| Formula | Space group | Case | Functional | Remark | ²⁷Al isotropic hyperfine coupling constant [MHz] | ²⁷Al anisotropic hyperfine constant b (A∥ = a + 2b) [MHz] |
|---|---|---|---|---|---|---|
| AlN | - | Li_Al–Hf_Al complex, charge +1, spin 1, about Cs symmetry, nucleus: Al with 4 N at 1.87 to 1.89 Å, 1.89 Å from the atom with the most spin, mean of 2 alike, the lower in isotropic coupling's size of 2 such | r2SCAN on HSE06 geometries | the isotropic part lacks core polarization | -13.7 | 0.46 |
| α-Al2O3 | R-3c | Mo_Al, charge 0, spin 3/2, about C3 symmetry, nucleus: Al with 6 O at 1.84 to 2.02 Å, 2.7 Å from the atom with the most spin | DD-PBE0 on HSE06 geometries | the isotropic part lacks core polarization | -2.44 | 0.72 |